compound	symmetry	system	functional	remark	result
orthorhombic AlCu₃	Pmmn	r²SCAN meta-GGA geometry, axes labelled b, c, a from longest to shortest	LAK	-	(ρ₀λ)_a, constant mean free path 6.74 ×10⁻¹⁶ Ω m²; ρλ along the b axis at constant λ 8.83 ×10⁻¹⁶ Ω m²; (ρ₀λ)_c, constant mean free path 8.14 ×10⁻¹⁶ Ω m²; resistivity scaling figure of merit ρλ (constant-λ approximation, from orientation-averaged σ) 7.81 ×10⁻¹⁶ Ω m²
tetragonal Ni₄P₂Y	P4₂/mnm	crystal structure from r2SCAN	DFT (PBEsol)	-	(ρ₀λ)_a, constant mean free path 19.7 ×10⁻¹⁶ Ω m²; (ρ₀λ)_c, constant mean free path 12.5 ×10⁻¹⁶ Ω m²; resistivity scaling figure of merit ρλ (constant-λ approximation, from orientation-averaged σ) 16.5 ×10⁻¹⁶ Ω m²
tetragonal Ge₂Ni₂Y	I4/mmm	crystal structure from r2SCAN	DFT (PBEsol)	-	(ρ₀λ)_a, constant mean free path 12.4 ×10⁻¹⁶ Ω m²; (ρ₀λ)_c, constant mean free path 9.15 ×10⁻¹⁶ Ω m²; resistivity scaling figure of merit ρλ (constant-λ approximation, from orientation-averaged σ) 11.1 ×10⁻¹⁶ Ω m²
tetragonal Al₃Ru₂	I4/mmm	-	r2SCAN+SOC	not checked against measurements	(ρ₀λ)_a, constant mean free path 13.9 ×10⁻¹⁶ Ω m²; (ρ₀λ)_c, constant mean free path 33.6 ×10⁻¹⁶ Ω m²; product of bulk resistivity and electron mean free path, averaged over current directions, with constant mean free path 17.2 ×10⁻¹⁶ Ω m²
MgZn2-type KPb₂	-	crystal structure from r2SCAN	r2SCAN meta-GGA	-	(ρ₀λ)_a, constant mean free path 21.7 ×10⁻¹⁶ Ω m²; (ρ₀λ)_c, constant mean free path 22.7 ×10⁻¹⁶ Ω m²; resistivity scaling figure of merit ρλ (constant-λ approximation, from orientation-averaged σ) 22.0 ×10⁻¹⁶ Ω m²
L21 AlNi₂Ta	-	crystal structure from r2SCAN	r2SCAN meta-GGA	the lattice has imaginary phonons at 295 K in one or more functionals	ρλ at constant λ 12.0 ×10⁻¹⁶ Ω m²
cubic potassium hexaboride (KB₆)	Pm3̄m	crystal structure from r2SCAN	LAK	-	ρλ at constant λ 17.6 ×10⁻¹⁶ Ω m²
orthorhombic scandium monogermanide (ScGe)	Cmcm	r2SCAN-optimized geometry with lattice parameters c < a < b	LAK	-	(ρ₀λ)_a, constant mean free path 51.0 ×10⁻¹⁶ Ω m²; ρλ along the b axis at constant λ 28.9 ×10⁻¹⁶ Ω m²; (ρ₀λ)_c, constant mean free path 7.38 ×10⁻¹⁶ Ω m²; resistivity scaling figure of merit ρλ (constant-λ approximation, from orientation-averaged σ) 15.8 ×10⁻¹⁶ Ω m²
trigonal AuMg₃	P3̄c1	crystal structure from r2SCAN	DFT (PBEsol)	-	(ρ₀λ)_a, constant mean free path 14.3 ×10⁻¹⁶ Ω m²; (ρ₀λ)_c, constant mean free path 20.1 ×10⁻¹⁶ Ω m²; resistivity scaling figure of merit ρλ (constant-λ approximation, from orientation-averaged σ) 15.8 ×10⁻¹⁶ Ω m²
hexagonal CGe₃Y₅	P6₃/mcm	crystal structure from r2SCAN	LAK	-	(ρ₀λ)_a, constant mean free path 73.1 ×10⁻¹⁶ Ω m²; (ρ₀λ)_c, constant mean free path 14.6 ×10⁻¹⁶ Ω m²; resistivity scaling figure of merit ρλ (constant-λ approximation, from orientation-averaged σ) 31.3 ×10⁻¹⁶ Ω m²
Sr7Au3	P63mc	r2SCAN structure	r2SCAN+SOC	-	(ρ₀λ)_a, constant mean free path 45.8 ×10⁻¹⁶ Ω m²; (ρ₀λ)_c, constant mean free path 41.3 ×10⁻¹⁶ Ω m²; resistivity scaling figure of merit ρλ (constant-λ approximation, from orientation-averaged σ) 44.2 ×10⁻¹⁶ Ω m²
Pd5Bi2	C2/m	r2SCAN structure, axes b < c < a	DFT (PBEsol)	-	resistivity scaling figure of merit ρλ (constant-λ approximation, from orientation-averaged σ) 19.1 ×10⁻¹⁶ Ω m²